Simulation summary

* monoclinic ZrO2 (P21/c), La–Ta defect pair (La_Zr–Ta_Zr), charge 0, atom: Ta with 7 O at 1.94 to 2.24 Å, part of the defect: PBEsol ΔSCF on r2SCAN geometries (remark: such values missed their lab check, which had only other elements; the frozen core may make Ta's shifts 10 to 20% too large) Ta 4f core-level shift with respect to Ta_Zr in the +1 charge state -0.30 eV
* amorphous SiO2 between TaN(001) electrodes with 4.0 more O per nm², Ta atom (bonded to 5 N at 2.18 to 2.34 Å; 1.9 Å from the defect's centre; 4.4 Å into the electrode from the electrode's other outer plane) at an N vacancy (4.4 Å into the electrode from the electrode's outer plane) in a stack: PBEsol ΔSCF on r2SCAN geometries (remark: atoms' shifts narrowly missed their lab check; one small model of the interface) Ta 4f binding energy shift with respect to the same atom without the defect -0.66 eV, initial-state component of the Ta 4f CLS vs. the same atom in the defect-free cell -0.75 eV, contribution of final-state screening to the tantalum 4f XPS shift compared with the same atom without the defect 0.09 eV
* sandwich of non-crystalline Al2O3 between TaN(001) slabs (oxygen content raised by 4.8 atoms per nm²), Ta atom (bonded to 5 N at 2.06 to 2.32 Å and 1 F at 2.21 Å; bonded to the added F; in the electrode's outer plane) at F on O's site (2.1 Å into the amorphous Al2O3 from the electrode's outer plane) in a stack: LAK ΔSCF on r2SCAN geometries (remark: atoms' shifts narrowly missed their lab check; one small model of the interface; the stack has a lower, rebuilt form) Ta 4f binding energy shift with respect to the same atom without the defect -0.24 eV
* sandwich of non-crystalline HfO2 between TaN(001) slabs (oxygen content raised by 4.8 atoms per nm²), Ta atom (bonded to 1 H at 1.78 Å, 2 O at 2.03 to 2.10 Å and 5 N at 2.25 to 2.44 Å; bonded to the added H; 0.5 Å outside the electrode's outer plane) at interstitial H (1.8 Å into the amorphous HfO2 from the electrode's outer plane) in a stack: LAK ΔSCF on r2SCAN geometries (remark: atoms' shifts narrowly missed their lab check; one small model of the interface; the stack has a lower, rebuilt form) Ta 4f binding energy shift with respect to the same atom without the defect -0.10 eV